First-principles data

Within PBEsol, GaN (wurtzite), Zn content 4.17% and Ge content 4.17% of cation sites (zero pressure, one Ga$_{44}$Zn$_2$Ge$_2$N$_{48}$ SQS) (remark: not checked against measurements) is found to have a c-axis longitudinal acoustic velocity with piezoelectric stiffening of 7.92 km/s.
wurtzite Al0.67Sc0.33N with Lu on 16.7% of the cation sites (stress-free, one quasi-random Al24Sc16Lu8N48 cell) was studied in r2SCAN+rVV10, where its c-axis longitudinal acoustic velocity with piezoelectric stiffening equals 6.89 km/s.
Within HSE06, AlN (wurtzite), Ca content 8.33% and Ge content 8.33% of cation sites (zero pressure, one Al$_{40}$Ca$_4$Ge$_4$N$_{48}$ SQS) is found to have a c-axis longitudinal acoustic velocity with piezoelectric stiffening of 10.07 km/s.
wurtzite Al0.75Sc0.25N with Ca on 8.33% of the cation sites and Hf on 8.33% of the cation sites (stress-free, one quasi-random Al28Sc12Hf4Ca4N48 cell) was studied in PBEsol, where its c-axis longitudinal acoustic velocity with piezoelectric stiffening equals 7.43 km/s.
wurtzite Al0.75Sc0.25N with O on 12.5% of the anion sites and compensating vacancies on 4.17% of the cation sites (stress-free, one quasi-random Al34Sc12N42O6 cell) was studied in r2SCAN, where its c-axis longitudinal acoustic velocity with piezoelectric stiffening equals 9.16 km/s.
GaN (wurtzite), Zn content 25% and Hf content 25% of cation sites (zero pressure, one Ga$_{24}$Zn$_{12}$Hf$_{12}$N$_{48}$ SQS) was studied in r2SCAN (remark: not checked against measurements), where its c-axis longitudinal acoustic velocity with piezoelectric stiffening equals 5.78 km/s.
Within HSE06, GaN (wurtzite), Zn content 25% and Mo content 8.33% of cation sites (zero pressure, one Ga$_{32}$Zn$_{12}$Mo$_4$N$_{48}$ SQS) (remark: not checked against measurements) is found to have a c-axis longitudinal acoustic velocity with piezoelectric stiffening of 7.28 km/s.
Within PBEsol, wurtzite AlN with B on 8.33% of the cation sites (stress-free, one quasi-random Al44B4N48 cell) is found to have a c-axis longitudinal acoustic velocity with piezoelectric stiffening of 10.94 km/s.
Within HSE06, wz-Al$_{0.83}$Sc$_{0.17}$N with a cation-site Ga concentration of 50% (zero pressure, one Ga$_{24}$Al$_{16}$Sc$_8$N$_{48}$ SQS) is found to have a c-axis longitudinal acoustic velocity with piezoelectric stiffening of 8.36 km/s.
wz-AlN with a cation-site Y concentration of 33.3% ((0001) layer biaxially strained by -1%, one Al$_{32}$Y$_{16}$N$_{48}$ quasirandom cell, no configurational averaging) was studied in PBEsol (remark: not checked against measurements), where its c-axis longitudinal acoustic velocity with piezoelectric stiffening equals 7.84 km/s.
wz-Al$_{0.75}$Sc$_{0.25}$N with a cation-site Y concentration of 8.33% ((0001) layer biaxially strained by +2%, one Al$_{32}$Sc$_{12}$Y$_4$N$_{48}$ quasirandom cell, no configurational averaging) was studied in r2SCAN (remark: not checked against measurements), where its c-axis longitudinal acoustic velocity with piezoelectric stiffening equals 8.46 km/s.
Within HSE06, wurtzite Al0.75Sc0.25N with P on 8.33% of the anion sites (stress-free, one quasi-random Al36Sc12P4N44 cell) is found to have a c-axis longitudinal acoustic velocity with piezoelectric stiffening of 9.30 km/s.